| Formula | Space group | System | Theory | Remark | Hole mass (harmonic mean over directions) [m_e] |
|---|---|---|---|---|---|
| Al4P2AsSb | Cm | on the lattice of Ga4P2AsSb | DFT-PBE | - | 0.254 |
| trigonal La₅ScO₉ | P3m1, #156 | - | DFT-PBE | doubtful | 5.822 |